Calculated properties

Task: estimate the transition-state theory on ωB97M(2)//PBE0-D3(BJ) with Lindemann falloff result for the gas-phase reaction BH2N(C(CH3)(NCH3))(CH3) → CH3NC(CH3)NCH2 + BH3 (remark: the same calculation in ωB97M-V missed its lab check on main-group rates; the saddle lies below the separated products).
Answer: log10 of an upper bound on the rate constant in s⁻¹ (300 °C, in 100 Pa of N2) -5.5